DFT results

When TiTa2Si2C5 (space group P3m1, No. 156) is calculated with DFT (LDA), the DOS within ~0.2 eV of EF is 0.342 states/eV per atom.

When SnWS2Se2 (space group P-3m1, No. 164) is calculated with vdW-DF-cx, the DOS within ~0.2 eV of EF is 0.238 states/eV per atom.

We ran MS1 on PtNi2Ga (space group I-4m2) (at 7.5 GPa) and found that its DOS within ~0.2 eV of EF is 1.266 states/eV per atom and its avg. Fermi velocity vF is 2.233 10⁵ m/s.

When ZnCaSr4 (space group P4/mmm, No. 123) (biaxially strained by -1.2% in the (001) plane) is calculated with r2SCAN+SOC, the DOS within ~0.2 eV of EF is 1.153 states/eV per atom, the strain-induced change in total energy is 1.094 meV/atom and the ⟨σ∥⟩ (tension positive) is -0.356 GPa.